Computed values

* polar orthorhombic (Pca21) HfO2, stress-free, single domain, axis 1 the long one and 3 along the polarization as counted from fluorite: r2SCAN+rVV10 clamped-ion term e33^(0) 0.62 C/m², internal-strain term of e33 -2.02 C/m², C33 at fixed internal atomic coordinates 455 GPa
* wz-AlN with a cation-site Lu concentration of 8.33%, zero stress, single Al₄₄Lu₄N₄₈ SQS, monodomain state: r2SCAN+rVV10 clamped-ion term e33^(0) -0.45 C/m², internal-strain term of e33 2.16 C/m², C33 at fixed internal atomic coordinates 442 GPa
* Er-substituted polar orthorhombic HfO₂ with Er on 18.8% of cation sites and 4.69% of the O sites vacant to compensate it, σ = 0, Hf₂₆Er₆O₆₁ SQS (one configuration), monodomain, direction 1 = longest axis, direction 3 = +P defined from the fluorite structure: r2SCAN+rVV10 (remark: the polar phase is strongly distorted; functionals disagree widely) clamped-ion term e33^(0) 0.36 C/m², internal-strain term of e33 -0.38 C/m²
* wurtzite GaN with Zn on 25% of the cation sites and Si on 25% of the cation sites, stress-free, one quasi-random Ga24Zn12Si12N48 cell, single domain: r2SCAN+rVV10 clamped-ion term e33^(0) -0.82 C/m², internal-strain term of e33 1.62 C/m², C33 at fixed internal atomic coordinates 493 GPa
* Fe-substituted polar orthorhombic HfO₂ with Fe on 6.25% of cation sites and 1.56% of the O sites vacant to compensate it, σ = 0, Hf₃₀Fe₂O₆₃ SQS (one configuration), monodomain, direction 1 = longest axis, direction 3 = +P defined from the fluorite structure: r2SCAN+rVV10 clamped-ion term e33^(0) 0.59 C/m², internal-strain term of e33 -2.20 C/m², C33 at fixed internal atomic coordinates 448 GPa
* polar o-phase of Hf₀.₅Zr₀.₅O₂ (Pca2_1) with Ge substituting 6.25% of the cations and 1.56% of the O sites left vacant without charge compensation, σ = 0, Hf₁₅Zr₁₅Ge₂O₆₃ SQS (one configuration), monodomain, direction 1 = longest axis, direction 3 = +P defined from the fluorite structure: r2SCAN+rVV10 clamped-ion term e33^(0) 0.61 C/m², internal-strain term of e33 -2.27 C/m², C33 at fixed internal atomic coordinates 431 GPa
* wurtzite GaN with O on 12.5% of the anion sites and compensating vacancies on 4.17% of the cation sites, stress-free, Ga46N42O6 cell, single domain: r2SCAN+rVV10 clamped-ion term e33^(0) -0.81 C/m², internal-strain term of e33 1.62 C/m², C33 at fixed internal atomic coordinates 447 GPa
* HfO₂:(Y,F) in the polar Pca2₁ phase, 6.25% cation-site Y and 3.12% anion-site F, σ = 0, Hf₃₀Y₂O₆₂F₂ SQS (one configuration), monodomain, direction 1 = longest axis, direction 3 = +P defined from the fluorite structure: r2SCAN+rVV10 clamped-ion term e33^(0) 0.58 C/m², internal-strain term of e33 -1.95 C/m², C33 at fixed internal atomic coordinates 441 GPa
* ferroelectric orthorhombic (Pca2_1) Hf₀.₅Zr₀.₅O₂ with 3.12% uncompensated oxygen vacancies (per O site), (111) film, 0% biaxial strain, Hf₁₆Zr₁₆O₆₂ SQS cell, single domain, axis 1 = long axis, axis 3 ∥ P (fluorite reference): r2SCAN+rVV10 clamped-ion term e33^(0) 0.65 C/m², internal-strain term of e33 -2.49 C/m², C33 at fixed internal atomic coordinates 420 GPa
* wurtzite AlN co-doped with Mg (4.17% of cation sites) and Si (4.17% of cation sites), zero stress, single Al₄₄Mg₂Si₂N₄₈ SQS, monodomain state: r2SCAN+rVV10 clamped-ion term e33^(0) -0.43 C/m², internal-strain term of e33 1.92 C/m², C33 at fixed internal atomic coordinates 472 GPa
* Nd-substituted polar orthorhombic HfO₂ with Nd on 6.25% of cation sites and 1.56% of the O sites vacant to compensate it, σ = 0, Hf₃₀Nd₂O₆₃ SQS (one configuration), monodomain, direction 1 = longest axis, direction 3 = +P defined from the fluorite structure: r2SCAN+rVV10 clamped-ion term e33^(0) 0.58 C/m², internal-strain term of e33 -2.07 C/m², C33 at fixed internal atomic coordinates 439 GPa
* Ca-substituted polar orthorhombic HfO₂ with Ca on 3.12% of cation sites and 1.56% of the O sites vacant to compensate it, (001) film, +2% biaxial strain, Hf₃₁CaO₆₃ SQS cell, single domain, axis 1 = long axis, axis 3 ∥ P (fluorite reference): r2SCAN+rVV10 clamped-ion term e33^(0) 0.53 C/m², internal-strain term of e33 -2.49 C/m², C33 at fixed internal atomic coordinates 425 GPa
* vacancy-compensated 12.5 cation% Y-doped ZrO₂ in the polar Pca21 structure (3.12% of O sites vacant, dopants grouped on neighbouring cation sites), no applied stress, Zr₂₈Y₄O₆₂ model cell, single-domain crystal, axis convention: 1 the longest axis, 3 parallel to P on the fluorite-referenced branch: r2SCAN+rVV10 (remark: the polar phase is strongly distorted) clamped-ion term e33^(0) 0.50 C/m², internal-strain term of e33 -0.68 C/m², C33 at fixed internal atomic coordinates 424 GPa
* Ga-substituted polar orthorhombic ZrO₂ with Ga on 6.25% of cation sites and 1.56% of the O sites vacant to compensate it, (001) film, +1% biaxial strain, Zr₃₀Ga₂O₆₃ SQS cell, single domain, axis 1 = long axis, axis 3 ∥ P (fluorite reference): r2SCAN+rVV10 clamped-ion term e33^(0) 0.56 C/m², internal-strain term of e33 -2.12 C/m², C33 at fixed internal atomic coordinates 420 GPa
* Hf₀.₅Zr₀.₅O₂:Ti (Pca2₁, Ti on 12.5% of cation sites), σ = 0, Hf₁₄Zr₁₄Ti₄O₆₄ SQS (one configuration), monodomain, direction 1 = longest axis, direction 3 = +P defined from the fluorite structure: r2SCAN+rVV10 (remark: functionals disagree widely) clamped-ion term e33^(0) 0.66 C/m², internal-strain term of e33 -2.89 C/m²
* wurtzite AlN with Yb on 4.17% of the cation sites, stress-free, one quasi-random Al46Yb2N48 cell, single domain: r2SCAN+rVV10 clamped-ion term e33^(0) -0.45 C/m², internal-strain term of e33 2.03 C/m², C33 at fixed internal atomic coordinates 457 GPa
* polar orthorhombic (Pca2_1) HfO₂, Al on 6.25% of cation sites, Ti on 3.12% of cation sites, compensating O vacancies on 1.56% of O sites, σ = 0, Hf₂₉Al₂TiO₆₃ SQS (one configuration), monodomain, direction 1 = longest axis, direction 3 = +P defined from the fluorite structure: r2SCAN+rVV10 clamped-ion term e33^(0) 0.55 C/m², internal-strain term of e33 -2.15 C/m², C33 at fixed internal atomic coordinates 461 GPa
* polar orthorhombic (Pca21) ZrO2 with Al on 18.8% of the cation sites and compensating vacancies on 4.69% of the O sites, stress-free, one quasi-random Zr26Al6O61 cell, single domain, axis 1 the long one and 3 along the polarization as counted from fluorite: r2SCAN+rVV10 (remark: the polar phase is strongly distorted; functionals disagree widely) clamped-ion term e33^(0) 0.42 C/m², internal-strain term of e33 -0.99 C/m²
* polar orthorhombic (Pca21) Hf0.25Zr0.75O2 with uncompensated vacancies on 6.25% of the O sites, stress-free, one quasi-random Zr24Hf8O60 cell, single domain, axis 1 the long one and 3 along the polarization as counted from fluorite: r2SCAN+rVV10 clamped-ion term e33^(0) 0.64 C/m², internal-strain term of e33 -2.81 C/m², C33 at fixed internal atomic coordinates 399 GPa
* polar o-Hf₀.₅Zr₀.₅O₂ co-doped on the cation sublattice with In (3.12%) and Ta (3.12%), σ = 0, Hf₁₅Zr₁₅InTaO₆₄ SQS (one configuration), monodomain, direction 1 = longest axis, direction 3 = +P defined from the fluorite structure: r2SCAN+rVV10 clamped-ion term e33^(0) 0.64 C/m², internal-strain term of e33 -2.17 C/m², C33 at fixed internal atomic coordinates 438 GPa
* Hf₀.₅Zr₀.₅O₂:Ce (Pca2₁, Ce on 12.5% of cation sites), (111) film, -2% biaxial strain, Hf₁₄Zr₁₄Ce₄O₆₄ SQS cell, single domain, axis 1 = long axis, axis 3 ∥ P (fluorite reference): r2SCAN+rVV10 clamped-ion term e33^(0) 0.65 C/m², internal-strain term of e33 -2.68 C/m², C33 at fixed internal atomic coordinates 448 GPa
* Be-substituted polar orthorhombic ZrO₂ with Be on 3.12% of cation sites and 1.56% of the O sites vacant to compensate it, (001) film, +2% biaxial strain, Zr₃₁BeO₆₃ SQS cell, single domain, axis 1 = long axis, axis 3 ∥ P (fluorite reference): r2SCAN+rVV10 clamped-ion term e33^(0) 0.57 C/m², internal-strain term of e33 -3.91 C/m², C33 at fixed internal atomic coordinates 403 GPa
* wurtzite GaN with Li on 8.33% of the cation sites and Si on 16.7% of the cation sites, stress-free, one quasi-random Ga36Si8Li4N48 cell, single domain: r2SCAN+rVV10 clamped-ion term e33^(0) -0.78 C/m², internal-strain term of e33 1.58 C/m², C33 at fixed internal atomic coordinates 486 GPa
* polar orthorhombic (Pca21) HfO2 with Ce on 12.5% of the cation sites, (111) film at 0% biaxial strain, one quasi-random Hf28Ce4O64 cell, single domain, axis 1 the long one and 3 along the polarization as counted from fluorite: r2SCAN+rVV10 clamped-ion term e33^(0) 0.62 C/m², internal-strain term of e33 -2.13 C/m², C33 at fixed internal atomic coordinates 435 GPa
* Mg-substituted polar orthorhombic Hf₀.₅Zr₀.₅O₂ with Mg on 3.12% of cation sites and 1.56% of the O sites vacant to compensate it, (001) film, -2% biaxial strain, Zr₁₆Hf₁₅MgO₆₃ SQS cell, single domain, axis 1 = long axis, axis 3 ∥ P (fluorite reference): r2SCAN+rVV10 (remark: functionals disagree widely) clamped-ion term e33^(0) 0.64 C/m², internal-strain term of e33 -1.29 C/m²
* anion-doped polar o-HfO₂ with 3.12% of the anion sites occupied by N and 1.56% of the O sites vacant as charge compensation, monodomain (111) epilayer, biaxial strain ε∥ = +2%, Hf₃₂O₆₁N₂ cell, longest lattice axis as 1, direction of P from the fluorite parent as 3: r2SCAN+rVV10 clamped-ion term e33^(0) 0.57 C/m², internal-strain term of e33 -1.76 C/m², C33 at fixed internal atomic coordinates 436 GPa
* Ba-substituted polar orthorhombic ZrO₂ with Ba on 3.12% of cation sites and 1.56% of the O sites vacant to compensate it, (111) film, +2% biaxial strain, Zr₃₁BaO₆₃ SQS cell, single domain, axis 1 = long axis, axis 3 ∥ P (fluorite reference): r2SCAN+rVV10 clamped-ion term e33^(0) 0.60 C/m², internal-strain term of e33 -2.11 C/m², C33 at fixed internal atomic coordinates 395 GPa
* polar orthorhombic (Pca21) HfO2 with Al on 6.25% of the cation sites and Nb on 6.25% of the cation sites, (001) film at -2% biaxial strain, one quasi-random Hf28Al2Nb2O64 cell, single domain, axis 1 the long one and 3 along the polarization as counted from fluorite: r2SCAN+rVV10 clamped-ion term e33^(0) 0.62 C/m², internal-strain term of e33 -1.41 C/m², C33 at fixed internal atomic coordinates 470 GPa
* Dy-substituted polar orthorhombic Hf₀.₅Zr₀.₅O₂ with Dy on 12.5% of cation sites and 3.12% of the O sites vacant to compensate it, σ = 0, Hf₁₄Zr₁₄Dy₄O₆₂ SQS (one configuration), monodomain, direction 1 = longest axis, direction 3 = +P defined from the fluorite structure: r2SCAN+rVV10 (remark: functionals disagree widely) clamped-ion term e33^(0) 0.50 C/m², internal-strain term of e33 -1.27 C/m²
* Hf₀.₅Zr₀.₅O₂:(Ga,F) in the polar Pca2₁ phase, 6.25% cation-site Ga and 3.12% anion-site F, σ = 0, Hf₁₅Zr₁₅Ga₂O₆₂F₂ SQS (one configuration), monodomain, direction 1 = longest axis, direction 3 = +P defined from the fluorite structure: r2SCAN+rVV10 clamped-ion term e33^(0) 0.59 C/m², internal-strain term of e33 -2.17 C/m², C33 at fixed internal atomic coordinates 441 GPa
* wurtzite Al₀.₆₇Sc₀.₃₃N co-doped with Ti on 8.33% of cation sites and C on 8.33% of anion sites, zero stress, single Al₂₈Sc₁₆Ti₄C₄N₄₄ SQS, monodomain state: r2SCAN+rVV10 clamped-ion term e33^(0) -0.52 C/m², internal-strain term of e33 3.43 C/m², C33 at fixed internal atomic coordinates 347 GPa
* wurtzite AlN co-doped with Zn (25% of cation sites) and Sn (25% of cation sites), zero stress, single Al₂₄Zn₁₂Sn₁₂N₄₈ SQS, monodomain state: r2SCAN+rVV10 clamped-ion term e33^(0) -0.63 C/m², internal-strain term of e33 1.99 C/m², C33 at fixed internal atomic coordinates 419 GPa